1. rhombohedral MgNi<sub>2</sub>O<sub>6</sub>Sb in R3, No. 146: r²SCAN+U Drude plasma energy ħΩ_p 1.61 eV, √⟨v_F²⟩ 2.25 ×10⁵ m/s, ρ<sub>0λ</sub> product 45.8 ×10⁻¹⁶ Ω m², minimum plasma frequency 1.48 eV, highest plasma frequency ω<sub>p</sub> in any direction 1.84 eV, ρλ along the most favorable axis 37.4 ×10⁻¹⁶ Ω m²